First-principles data

Compound & Space group & Theory & Heat of formation [eV per atom] \\
\hline
trisodium dithiophosphate (Na$_{3}$PO$_{2}$S$_{2}$) & Pnma & r²SCAN & -1.7 \\